AgGaAl2 in R-3m; r²SCAN+rVV10; plasma frequency along a 9.85 eV; plasma frequency along b 9.85 eV; plasma frequency along c 7.65 eV; highest plasma frequency of any direction 9.85 eV
cubic LiIn2S4 in Fd-3m; r²SCAN+rVV10; plasma frequency along a 1.60 eV; plasma frequency along b 1.60 eV; plasma frequency along c 1.60 eV; highest plasma frequency of any direction 1.60 eV
monoclinic ZrTa2S6 in C2/m; r²SCAN+rVV10; plasma frequency along a 3.98 eV; plasma frequency along b 4.78 eV; plasma frequency along c 1.22 eV; highest plasma frequency of any direction 4.78 eV
TlSnO3 in Pm-3m; r²SCAN+rVV10; plasma frequency along a 3.60 eV; plasma frequency along b 3.60 eV; plasma frequency along c 3.60 eV; highest plasma frequency of any direction 3.60 eV